{"formula": "Ga2AlP3", "sg": "P3m1", "xc": "r2SCAN+rVV10", "average volume per atom [Å³ per atom]": 20.2}
{"formula": "RbHgBr3", "sg": "Pm-3m", "xc": "LDA", "Hill-averaged Poisson ratio": 0.351, "longitudinal sound velocity vl (polycrystalline) [km/s]": 2.994, "shear sound speed (polycrystalline) [km/s]": 1.435, "Debye temperature ΘD from the average sound velocity [K]": 150.8}
{"formula": "Cs2AgCr3F12", "sg": "R-3m", "xc": "PBE+U", "average volume per atom [Å³ per atom]": 17.2}
{"formula": "ZrSiC2", "sg": "P63mc", "xc": "GW (G₀W₀@PBE)", "calculated smallest direct gap [eV]": 1.170}
{"formula": "Si5Ge3Sn2", "sg": "R3m", "xc": "LDA", "formation energy [eV/atom]": 0.11}
{"formula": "ZnAl", "sg": "Cm", "case": "+1% biaxial strain in the (001) plane", "xc": "PBE", "cell parameter a [angstrom]": 9.471, "b-axis length [angstrom]": 2.861, "cell length c [angstrom]": 7.938, "theoretical density [g/cc]": 4.790, "average nearest-neighbor distance ⟨dNN⟩ [angstrom]": 2.775, "shortest center-to-vertex distance in the Zn coordination polyhedron [angstrom]": 2.768}
{"formula": "La2WO6", "sg": "P2_12_12_1", "case": "+2% uniaxial strain along [010], other dimensions held", "xc": "PBE0@PBE", "calculated smallest direct gap [eV]": 5.914}
{"formula": "ZrSSe", "case": "ultrathin sheet", "xc": "LDA", "average two-dimensional elastic modulus E2D [N/m]": 72.34}
{"formula": "CrMoN2", "sg": "P-3m1", "case": "-1% biaxial strain in the (10-10) plane", "xc": "PBE", "remark": "doubtful", "average volume per atom [Å³ per atom]": 9.0}
{"formula": "Sr3CaMn4O12", "sg": "C2", "xc": "PBE+U", "formation energy [eV/atom]": -2.46}
{"formula": "Sn2Ga2Te5", "sg": "P-3m1", "case": "on the lattice of Ge2Ga2Te5", "xc": "LDA", "calculated bandgap [eV]": 0.00}
{"formula": "BaPd2P2", "sg": "P4/mmm", "xc": "PBEsol", "average volume per atom [Å³ per atom]": 20.0}